Mo_Mg-doped MgZnO2 (Pmc21) at 6.25% site fraction, 1.3×10²¹ Mo/cm³, ordered alloy, periodic array of neutral dopants, at the undoped r2SCAN lattice, site symmetry 1, no spin-orbit coupling by TASK on r²SCAN geometries (remark: not checked against measurements; another form is close in energy, and other methods may prefer it; its carriers are neither clearly free nor bound) -> mean energy of the minority-spin Mo d level in the conduction band above the valence band edge 6.80 eV, minority-spin Mo d resonant band minimum in the conduction band relative to the VBM 6.24 eV, top of the minority-spin Mo d level in the conduction band above the valence band edge 8.10 eV, minority-spin Mo d-level occupancy in the CB 0.0 %, localisation on Mo of the minority-spin Mo d level resonant in the conduction band 55 %